Computed values

When an Al3NiCo4(11-20) slab (R3m, No. 160) (film 5.2 angstroms in thickness) is calculated with PBEsol, the surface energy γ is 1.98 J/m2.

When the (100) surface of SrRuGe3 (I4mm) (6.6 Å film) is calculated with r2SCAN, the surface energy γ is 0.93 J/m2.

When NiCaSb2 (P4/nmm, No. 129) is calculated with PBEsol, the near-Fermi-level density of states (DOS, window half-width ≈ 0.4 eV) is 0.576 states/eV per atom.

We ran HSE06 on Al-site Ga (next to 3 Sb and 1 Se) in Al5Sb3Se3 (Pmm2, No. 25) (1 in every 20 substituted) and found that its theoretical max. energy gap near E_F is 1.449 eV and its theoretical highest occupied to lowest unoccupied eigenvalue gap is 1.449 eV.